Simulation summary

Q: What does DFT (LDA) give for SrCaRuH6 (F-43m)?
A: The transverse elastic wave velocity in the polycrystal is 3.071 km s⁻¹ and the θD from the mean sound velocity is 461.4 K.

Task: estimate the DFT-HSE06 result for the (010) surface of TaRh2 (Cmcm) (11.9 Å film).
Answer: calculated band gap 0.00 eV

Task: estimate the DFT-PBEsol result for a neutral Cu-on-W antisite (site 2 of 3) in W4IrCuAl10 (P4/mmm) (32-atom cell).
Answer: density of electronic states g(E) within roughly 0.4 eV on either side of the Fermi level 0.367 states/eV per atom

Task: estimate the DFT-r2SCAN result for boron replacing gallium (BGa) (site 4 of 4) in Ga4Al3N7 (No. 8) (site fraction 1/8).
Answer: lattice constant a 13.47 Å, lattice parameter b 3.104 Å, c-axis lattice parameter 7.580 Å, average distance from the dopant site to its 4 nearest neighbors 1.659 Å and volume change per atom -4.118 %

Task: estimate the DFT-r2SCAN result for Pb substituting for Ga (next to 2 As and 2 Sb) in Ga4AsSb3 (P-4m2) (1 in 16).
Answer: lattice constant a 4.304 Å, c-axis lattice parameter 12.09 Å, average distance from the dopant site to its 4 nearest neighbors 2.843 Å and volume change per atom 2.719 %

Task: estimate the OFR2 result for the (100) surface of BaMgO2 (P4/nmm) (11.8 Å film).
Answer: EA 1.08 eV

Q: What does r²SCAN+SOC give for ordered Ag2Te0.5Se2.5 (No. 87) (remark: doubtful: it includes the strain energy of another functional's geometry)?
A: The formation energy is -0.08 eV atom⁻¹.

Task: estimate the DFT-HSE06 result for CsRbAgP (Ama2).
Answer: bulk elastic modulus 19 GPa

Task: estimate the r²SCAN+D3(BJ) result for barium replacing potassium (BaK) in ordered Cs0.5K0.5O (No. 15) (site fraction 1/8) (remark: doubtful).
Answer: total spin magnetic moment of the cell 0.111 μB and largest single-site spin moment (m_max) 0.002 μB

Task: estimate the DFT-PBEsol result for Cd5PbS6 (No. 12).
Answer: calculated band gap 0.32 eV

Q: What does DFT-HSE06 give for the neutral oxygen interstitial (O_i) in Ta4Nb4CN3 (No. 156) (supercell size: 48 atoms, reference: pure elements) (remark: doubtful: it includes the strain energy of another functional's geometry)?
A: The formation enthalpy is -2.36 eV.

Task: estimate the DFT-r2SCAN result for Tl substituting for In in Ti2MnIn (P4/mmm) (1 in 8).
Answer: substitution energy E_sub 0.70 eV

Q: What does DFT (LDA) give for zinc replacing indium (ZnIn) (next to 3 P and 1 Sb) in In4P2AsSb (No. 156) (site fraction 1/16) (remark: doubtful)?
A: The total spin magnetic moment of the cell is 0.000 μB and the largest single-site spin moment (m_max) is 0.000 μB.

Task: estimate the DFT-HSE06 result for the Sc2Pt2Ga(100) surface (No. 71) (film 8.5 angstroms in thickness) (remark: doubtful: it includes the strain energy of another functional's geometry).
Answer: surface energy per unit area 1.64 J/m²

Q: What does r²SCAN+D3(BJ) give for bismuth replacing selenium (BiSe) (site 7 of 10) in ZrSnPt3Se10 (No. 156) (site fraction 1/30)?
A: The lattice constant a is 3.776 Å, the c-axis lattice parameter is 27.77 Å, the average distance from the dopant site to its 3 nearest neighbors is 2.727 Å and the volume change per atom is 0.067 %.

Task: estimate the PET-OMAD-S (machine-learned potential) result for scandium replacing vanadium (Sc_V) in A15 V3Au (site fraction 1/24).
Answer: substitution energy E_sub -0.03 eV